Computed values

According to GFN1-xTB (tight binding), cubic Si3C5 (P-43m) (remark: without LO-TO splitting) has a highest Γ-point phonon frequency of 827 1/cm.